DFT results

At the PBEsol+D3(BJ) level, Sn2SiGeS4Se4 [C2] (remark: doubtful: it includes the strain energy of another functional's geometry) shows a mixing energy relative to SnGeS2Se2 and SnSiS2Se2 in the C2 structure of 0.646 meV atom⁻¹.